Computed values

When conduction electrons in Ca3La4O9 in R3, rhombohedral is calculated with HSE06 with spin–orbit coupling, the 600 K Seebeck coefficient when doped to 1e+21 carriers per cubic centimeter is -23 μV/K.
When conduction electrons in LaSnF7 in P2_1/c, monoclinic is calculated with r2SCAN with spin–orbit coupling, the 600 K Seebeck coefficient when doped to 1e+21 carriers per cubic centimeter is -32 μV/K.
When p-type transport in Sr2SnO4 in Cmce, orthorhombic is calculated with HSE06 with spin–orbit coupling, the 600 K Seebeck coefficient when doped to 1e+18 carriers per cubic centimeter is 840 μV/K, the 600 K Seebeck coefficient when doped to 1e+19 carriers per cubic centimeter is 642 μV/K, the 600 K Seebeck coefficient when doped to 1e+20 carriers per cubic centimeter is 444 μV/K and the 600 K Seebeck coefficient when doped to 1e+21 carriers per cubic centimeter is 251 μV/K.
When holes in K3Cu3P2 in R-3m is calculated with HSE06 with spin–orbit coupling, the 600 K Seebeck coefficient when doped to 1e+18 carriers per cubic centimeter is 752 μV/K, the 600 K Seebeck coefficient when doped to 1e+19 carriers per cubic centimeter is 554 μV/K, the 600 K Seebeck coefficient when doped to 1e+20 carriers per cubic centimeter is 357 μV/K and the 600 K Seebeck coefficient when doped to 1e+21 carriers per cubic centimeter is 169 μV/K.
We ran HSE06 with spin–orbit coupling on conduction electrons in MgS in P6_3mc, hexagonal and found that its 600 K Seebeck coefficient when doped to 1e+18 carriers per cubic centimeter is -415 μV/K, its 600 K Seebeck coefficient when doped to 1e+19 carriers per cubic centimeter is -224 μV/K and its 600 K Seebeck coefficient when doped to 1e+20 carriers per cubic centimeter is -76 μV/K.
When conduction electrons in rhombohedral GeSb2Te4 is calculated with r2SCAN with spin–orbit coupling (remark: The undoped crystal's own electrons and holes change the coefficient by 10 μV/K or more up to 10¹⁸ per cm³ at 300 K, up to 10¹⁹ at 600 K and up to 10²⁰ at 900 K, and the second set's often at heavier doping and lower temperature too. Those values, of which some even have their sign reversed, hang on the gap, and on giving electrons and holes the same relaxation time. r2SCAN usually makes a gap too narrow. HSE06 gives these bands a gap of 0.21 eV), the 600 K Seebeck coefficient when doped to 1e+18 carriers per cubic centimeter is 23 μV/K.
We ran r2SCAN with spin–orbit coupling on conduction electrons in chekhovichite (Bi2Te2O5(TeO3)2) (remark: The electrons are so heavy that they may hop rather than move in bands, which the calculation assumes) and found that its 600 K Seebeck coefficient when doped to 1e+18 carriers per cubic centimeter is -743 μV/K, its 600 K Seebeck coefficient when doped to 1e+19 carriers per cubic centimeter is -545 μV/K, its 600 K Seebeck coefficient when doped to 1e+20 carriers per cubic centimeter is -346 μV/K and its 600 K Seebeck coefficient when doped to 1e+21 carriers per cubic centimeter is -148 μV/K.
When holes in K3Cu3As2 in R-3m is calculated with HSE06 with spin–orbit coupling, the 600 K Seebeck coefficient when doped to 1e+18 carriers per cubic centimeter is 749 μV/K, the 600 K Seebeck coefficient when doped to 1e+19 carriers per cubic centimeter is 550 μV/K, the 600 K Seebeck coefficient when doped to 1e+20 carriers per cubic centimeter is 353 μV/K and the 600 K Seebeck coefficient when doped to 1e+21 carriers per cubic centimeter is 163 μV/K.
When p-type transport in Ba3Sn2 in P4_32_12, tetragonal is calculated with r2SCAN with spin–orbit coupling (remark: The undoped crystal's own electrons and holes change the coefficient by 10 μV/K or more up to 10¹⁹ per cm³ at 600 K and up to 10²⁰ at 900 K, and the second set's often at heavier doping and lower temperature too. Those values, of which some even have their sign reversed, hang on the gap, and on giving electrons and holes the same relaxation time. r2SCAN usually makes a gap too narrow. HSE06 gives these bands a gap of 0.71 eV), the 600 K Seebeck coefficient when doped to 1e+18 carriers per cubic centimeter is 31 μV/K.
When conduction electrons in strontium hexaaluminate (SrAl12O19) is calculated with r2SCAN with spin–orbit coupling, the 600 K Seebeck coefficient when doped to 1e+18 carriers per cubic centimeter is -482 μV/K, the 600 K Seebeck coefficient when doped to 1e+19 carriers per cubic centimeter is -287 μV/K and the 600 K Seebeck coefficient when doped to 1e+20 carriers per cubic centimeter is -116 μV/K.
When conduction electrons in sulvanite Cu3VS4 in P-43m, cubic is calculated with HSE06 with spin–orbit coupling, the 600 K Seebeck coefficient when doped to 1e+18 carriers per cubic centimeter is -766 μV/K, the 600 K Seebeck coefficient when doped to 1e+19 carriers per cubic centimeter is -568 μV/K, the 600 K Seebeck coefficient when doped to 1e+20 carriers per cubic centimeter is -371 μV/K and the 600 K Seebeck coefficient when doped to 1e+21 carriers per cubic centimeter is -183 μV/K.
When holes in SrMg2FeH8 in P-3m1 is calculated with HSE06 with spin–orbit coupling (remark: The holes are so heavy that they may hop rather than move in bands, which the calculation assumes), the 600 K Seebeck coefficient when doped to 1e+18 carriers per cubic centimeter is 889 μV/K, the 600 K Seebeck coefficient when doped to 1e+19 carriers per cubic centimeter is 690 μV/K, the 600 K Seebeck coefficient when doped to 1e+20 carriers per cubic centimeter is 492 μV/K and the 600 K Seebeck coefficient when doped to 1e+21 carriers per cubic centimeter is 294 μV/K.
When holes in C6H8O4Zn in P-1 is calculated with HSE06 with spin–orbit coupling (remark: The holes are so heavy that they may hop rather than move in bands, which the calculation assumes), the 600 K Seebeck coefficient when doped to 1e+18 carriers per cubic centimeter is 735 μV/K, the 600 K Seebeck coefficient when doped to 1e+19 carriers per cubic centimeter is 537 μV/K, the 600 K Seebeck coefficient when doped to 1e+20 carriers per cubic centimeter is 339 μV/K and the 600 K Seebeck coefficient when doped to 1e+21 carriers per cubic centimeter is 146 μV/K.
When holes in Ba2PdHfO6 in Fm-3m is calculated with HSE06 with spin–orbit coupling, the 600 K Seebeck coefficient when doped to 1e+18 carriers per cubic centimeter is 855 μV/K, the 600 K Seebeck coefficient when doped to 1e+19 carriers per cubic centimeter is 656 μV/K, the 600 K Seebeck coefficient when doped to 1e+20 carriers per cubic centimeter is 459 μV/K and the 600 K Seebeck coefficient when doped to 1e+21 carriers per cubic centimeter is 267 μV/K.
When electrons in LaNbO4 in I41/a is calculated with HSE06 with spin–orbit coupling, the 600 K Seebeck coefficient when doped to 1e+18 carriers per cubic centimeter is -802 μV/K, the 600 K Seebeck coefficient when doped to 1e+19 carriers per cubic centimeter is -603 μV/K, the 600 K Seebeck coefficient when doped to 1e+20 carriers per cubic centimeter is -405 μV/K and the 600 K Seebeck coefficient when doped to 1e+21 carriers per cubic centimeter is -208 μV/K.
When p-type transport in Bi2Te3-type In2Te3 in R-3m, rhombohedral is calculated with r2SCAN with spin–orbit coupling (remark: The undoped crystal's own electrons and holes change the coefficient by 10 μV/K or more up to 10²¹ per cm³ at 300 K, up to 10²¹ at 600 K and up to 10²¹ at 900 K, and the second set's often at heavier doping and lower temperature too. Those values hang on the overlap, and on giving electrons and holes the same relaxation time. r2SCAN can close a real gap. HSE06 gives these bands no gap), the 600 K Seebeck coefficient when doped to 1e+21 carriers per cubic centimeter is 5 μV/K.
When p-type transport in MgO in P6_3/mmc, hexagonal is calculated with r2SCAN with spin–orbit coupling, the 600 K Seebeck coefficient when doped to 1e+18 carriers per cubic centimeter is 777 μV/K, the 600 K Seebeck coefficient when doped to 1e+19 carriers per cubic centimeter is 579 μV/K, the 600 K Seebeck coefficient when doped to 1e+20 carriers per cubic centimeter is 382 μV/K and the 600 K Seebeck coefficient when doped to 1e+21 carriers per cubic centimeter is 198 μV/K.
We ran HSE06 with spin–orbit coupling on conduction electrons in TaNiTe5 in Cmcm, orthorhombic and found that its 600 K Seebeck coefficient when doped to 1e+18 carriers per cubic centimeter is -3 μV/K, its 600 K Seebeck coefficient when doped to 1e+19 carriers per cubic centimeter is -3 μV/K, its 600 K Seebeck coefficient when doped to 1e+20 carriers per cubic centimeter is -3 μV/K and its 600 K Seebeck coefficient when doped to 1e+21 carriers per cubic centimeter is -5 μV/K.
When holes in Ta2PdS6 in C2/m is calculated with r2SCAN with spin–orbit coupling (remark: The undoped crystal's own electrons and holes change the coefficient by 10 μV/K or more up to 10²⁰ per cm³ at 300 K, up to 10²⁰ at 600 K and up to 10²⁰ at 900 K, and the second set's often at heavier doping and lower temperature too. Those values, of which some even have their sign reversed, hang on the overlap, and on giving electrons and holes the same relaxation time. r2SCAN can close a real gap. HSE06 gives these bands a gap of 0.32 eV), the 600 K Seebeck coefficient when doped to 1e+19 carriers per cubic centimeter is -5 μV/K.
We ran r2SCAN with spin–orbit coupling on p-type transport in hexagonal Sb2Te (remark: The undoped crystal's own electrons and holes change the coefficient by 10 μV/K or more up to 10¹⁹ per cm³ at 300 K, up to 10²⁰ at 600 K and up to 10²⁰ at 900 K, and the second set's often at heavier doping and lower temperature too. Those values, of which some even have their sign reversed, hang on the gap, and on giving electrons and holes the same relaxation time. r2SCAN can close a real gap) and found that its 600 K Seebeck coefficient when doped to 1e+18 carriers per cubic centimeter is 8 μV/K, its 600 K Seebeck coefficient when doped to 1e+19 carriers per cubic centimeter is 29 μV/K and its 600 K Seebeck coefficient when doped to 1e+21 carriers per cubic centimeter is 41 μV/K.
When conduction electrons in C3H3KO3 in P2_1/c, monoclinic is calculated with HSE06 with spin–orbit coupling, the 600 K Seebeck coefficient when doped to 1e+18 carriers per cubic centimeter is -711 μV/K, the 600 K Seebeck coefficient when doped to 1e+19 carriers per cubic centimeter is -512 μV/K, the 600 K Seebeck coefficient when doped to 1e+20 carriers per cubic centimeter is -315 μV/K and the 600 K Seebeck coefficient when doped to 1e+21 carriers per cubic centimeter is -129 μV/K.
When holes in hexagonal Rb3Bi in P63/mmc is calculated with HSE06 with spin–orbit coupling, the 600 K Seebeck coefficient when doped to 1e+20 carriers per cubic centimeter is 3 μV/K.
We ran HSE06 with spin–orbit coupling on conduction electrons in ScAlO3 in P2_1/m, monoclinic and found that its 600 K Seebeck coefficient when doped to 1e+18 carriers per cubic centimeter is -722 μV/K, its 600 K Seebeck coefficient when doped to 1e+19 carriers per cubic centimeter is -524 μV/K, its 600 K Seebeck coefficient when doped to 1e+20 carriers per cubic centimeter is -328 μV/K and its 600 K Seebeck coefficient when doped to 1e+21 carriers per cubic centimeter is -148 μV/K.
We ran HSE06 with spin–orbit coupling on p-type transport in TiSe3 in P2_1/m, monoclinic and found that its 600 K Seebeck coefficient when doped to 1e+18 carriers per cubic centimeter is 4 μV/K.
When conduction electrons in Sc4In2O9 in P-3c1, trigonal is calculated with r2SCAN with spin–orbit coupling, the 600 K Seebeck coefficient when doped to 1e+21 carriers per cubic centimeter is -81 μV/K.
When holes in gamma-In2Se3 in P61 is calculated with HSE06 with spin–orbit coupling, the 600 K Seebeck coefficient when doped to 1e+18 carriers per cubic centimeter is 659 μV/K, the 600 K Seebeck coefficient when doped to 1e+19 carriers per cubic centimeter is 462 μV/K, the 600 K Seebeck coefficient when doped to 1e+20 carriers per cubic centimeter is 270 μV/K and the 600 K Seebeck coefficient when doped to 1e+21 carriers per cubic centimeter is 101 μV/K.
We ran HSE06 with spin–orbit coupling on electrons in CaAl4Si2O10(OH)2 in Cc and found that its 600 K Seebeck coefficient when doped to 1e+18 carriers per cubic centimeter is -476 μV/K, its 600 K Seebeck coefficient when doped to 1e+19 carriers per cubic centimeter is -281 μV/K and its 600 K Seebeck coefficient when doped to 1e+20 carriers per cubic centimeter is -110 μV/K.
When p-type transport in Ba6Nb2O11 in P1, triclinic is calculated with r2SCAN with spin–orbit coupling (remark: The holes are so heavy that they may hop rather than move in bands, which the calculation assumes), the 600 K Seebeck coefficient when doped to 1e+18 carriers per cubic centimeter is 772 μV/K, the 600 K Seebeck coefficient when doped to 1e+19 carriers per cubic centimeter is 573 μV/K, the 600 K Seebeck coefficient when doped to 1e+20 carriers per cubic centimeter is 374 μV/K and the 600 K Seebeck coefficient when doped to 1e+21 carriers per cubic centimeter is 168 μV/K.
We ran r2SCAN with spin–orbit coupling on conduction electrons in tetradymite-type Sb2Te2Se in R-3m, rhombohedral (remark: The undoped crystal's own electrons and holes change the coefficient by 10 μV/K or more up to 10¹⁸ per cm³ at 300 K, up to 10¹⁹ at 600 K and up to 10¹⁹ at 900 K, and the second set's often at heavier doping and lower temperature too. Those values, of which some even have their sign reversed, hang on the gap, and on giving electrons and holes the same relaxation time. r2SCAN usually makes a gap too narrow. HSE06 gives these bands a gap of 0.03 eV) and found that its 600 K Seebeck coefficient when doped to 1e+18 carriers per cubic centimeter is -59 μV/K.
When conduction electrons in Ge2As2Te5 in P-3m1, trigonal is calculated with r2SCAN with spin–orbit coupling (remark: The undoped crystal's own electrons and holes change the coefficient by 10 μV/K or more up to 10¹⁸ per cm³ at 300 K, up to 10¹⁹ at 600 K and up to 10²⁰ at 900 K, and the second set's often at heavier doping and lower temperature too. Those values, of which some even have their sign reversed, hang on the gap, and on giving electrons and holes the same relaxation time. r2SCAN usually makes a gap too narrow. HSE06 gives these bands a gap of 0.37 eV), the 600 K Seebeck coefficient when doped to 1e+18 carriers per cubic centimeter is 8 μV/K.
We ran HSE06 with spin–orbit coupling on p-type transport in CsB3H8 in Cmcm, orthorhombic and found that its 600 K Seebeck coefficient when doped to 1e+18 carriers per cubic centimeter is 820 μV/K, its 600 K Seebeck coefficient when doped to 1e+19 carriers per cubic centimeter is 621 μV/K, its 600 K Seebeck coefficient when doped to 1e+20 carriers per cubic centimeter is 423 μV/K and its 600 K Seebeck coefficient when doped to 1e+21 carriers per cubic centimeter is 223 μV/K.
When p-type transport in C3H5LiO2 in P2_1/c, monoclinic is calculated with HSE06 with spin–orbit coupling (remark: The holes are so heavy that they may hop rather than move in bands, which the calculation assumes), the 600 K Seebeck coefficient when doped to 1e+18 carriers per cubic centimeter is 894 μV/K, the 600 K Seebeck coefficient when doped to 1e+19 carriers per cubic centimeter is 696 μV/K, the 600 K Seebeck coefficient when doped to 1e+20 carriers per cubic centimeter is 498 μV/K and the 600 K Seebeck coefficient when doped to 1e+21 carriers per cubic centimeter is 299 μV/K.